Simulation summary

Crystal	Symmetry	System	Method	Defect formation energy [eV]
yttrium cobalt manganese oxide (Y2CoMnO6)	P21/c	neutral V_O defect, 4e (0.15, 0.19, 0.45), O-rich environment	r2SCAN+U	4.38
Mg2HgCdS4	I-42m	neutral Mg vacancy, Mg-rich	DFT-r2SCAN	5.82